Calculated properties

Calculations on an In atom (neighbours O at 2.10, 2.17, 2.21, 2.30 and 2.57 Å; nearest metal Zn at 3.05 Å; 1.95 Å from the defect) with the most spin in its sphere at an O vacancy holding one H (charge 0; as H on metal; the missing O was bonded to 2 In and 1 Zn; nearest metals In at 2.0 Å, In at 2.0 Å, Zn at 2.2 Å, Ga at 2.9 Å and Ga at 3.0 Å) in amorphous InGaZnO4 with LAK on r2SCAN geometries (remark: not checked against measurements; a learned potential made the glass; it may ionize in a larger cell; the isotropic part lacks core polarization; this form is never the stable one in HSE06) yield an isotropic ¹¹⁵In HFCC of 2526 MHz, a principal hyperfine parameter Aii of ¹¹⁵In (smallest in magnitude) of 2453 MHz, a second-strongest principal hyperfine coupling to the indium-115 nucleus of 2458 MHz and a principal ¹¹⁵In hyperfine coupling constant of greatest magnitude of 2666 MHz.